Computed values

r2SCAN run on monoclinic BaIn2Pd2 (No. 12) finished: V/N = 25.2 Å³/atom
r2SCAN run on monoclinic Pd3Si2Y2 (No. 12) finished: V/N = 18.1 Å³/atom
r²SCAN+rVV10 run on monoclinic As3Sr (No. 12) finished: V/N = 25.3 Å³/atom
r²SCAN+U run on trigonal FeHgO6Pu (No. 163) finished: V/N = 13.3 Å³/atom
r²SCAN+rVV10 run on monoclinic HoSc2Te6Tl3 (No. 12) finished: V/N = 32.0 Å³/atom
r²SCAN+rVV10 run on monoclinic AsI5Na2 (No. 8) finished: V/N = 39.0 Å³/atom
r2SCAN run on monoclinic CCa2Co2Sn2 (No. 12) finished: V/N = 19.4 Å³/atom
r2SCAN run on orthorhombic AlMnPb2S5 (No. 36) finished: V/N = 22.6 Å³/atom
r2SCAN run on orthorhombic TaV14W (No. 65) finished: V/N = 13.9 Å³/atom
r2SCAN run on tetragonal Mo2Sc5 (No. 139) finished: V/N = 21.9 Å³/atom
r2SCAN run on Nb3W2Mo4 (P-3m1) finished: V/N = 16.4 Å³/atom
r2SCAN run on tetragonal CsF8NpRb2 (No. 119) finished: V/N = 20.1 Å³/atom
r2SCAN run on trigonal BaF6IrLi (No. 149) finished: V/N = 15.5 Å³/atom
r2SCAN run on tetragonal MnRh9W2 (No. 123) finished: V/N = 14.0 Å³/atom
r2SCAN run on cubic Cu23Lu6 (No. 225) finished: V/N = 14.5 Å³/atom
r2SCAN run on trigonal ordered K1.5Na0.5ZnF4 (No. 164) finished: V/N = 16.1 Å³/atom
r2SCAN run on trigonal Au6Ge2SiSr3 (No. 164) finished: V/N = 24.8 Å³/atom
r2SCAN run on orthorhombic Ca2Cu3 (No. 64) finished: V/N = 19.8 Å³/atom
r²SCAN+rVV10 run on Y2CClF (P3m1) finished: V/N = 17.9 Å³/atom
r²SCAN+rVV10 run on monoclinic Cs3Se4U (No. 13) finished: V/N = 38.4 Å³/atom
r²SCAN+rVV10 run on SrGe3Se4 (Pm) finished: V/N = 24.6 Å³/atom
r2SCAN run on trigonal Gd2Li6N6U (No. 162) finished: V/N = 11.6 Å³/atom
r²SCAN+rVV10 run on hexagonal ordered PbI1.5Br0.5 (No. 186) finished: V/N = 40.5 Å³/atom
r2SCAN run on trigonal F9K3NaZn2 (No. 164) finished: V/N = 13.6 Å³/atom